1. aniline adsorbed on GaN(10-10), with one OH on each top Ga and one H on each top N, coverage 1.01 per nm², intact: r2SCAN+rVV10 length of the shortest O-H···N H-bond, measured from the surface H atom to the acceptor 1.83 Å, largest Δd(N-H) on adsorption 0.014 Å
2. acetylacetone (enol) adsorbed on AlN(10-10), with one OH on each top Al and one H on each top N, coverage 1.08 per nm², intact: r2SCAN+rVV10 (remark: the surface is metastable, as it has a lower form) min. d(H···O), H-bond with surface O-H as the donor 1.84 Å, largest Δd(O-H) on adsorption -0.018 Å
3. SiH3(NMe2) adsorbed on β-Si3N4(0001) with 6.0 Si-H and 6.0 NH per nm², intact molecule, surface coverage 0.67 nm^-2: r2SCAN+rVV10 min. d(H···N), H-bond with surface N-H as the donor 2.38 Å